First-principles data

compound	case	method	remark	subl. entropy (298 K, 1 bar) [J/(mol K)]
sublimation 1/2 Ga2(C8H15N2)2(Et)4(s) → GaC12H25N2(g) (C8H15N2 has SMILES CCC(C)N=C1CCC[N-]1)	molecular crystal, space group P21/c, Z = 2 in the primitive cell, hypothetical structure based on the Al analogue	rev-vdW-DF2	this method missed its lab check on differences between like compounds; probably too high, as the crystal has no thermal expansion or disorder	257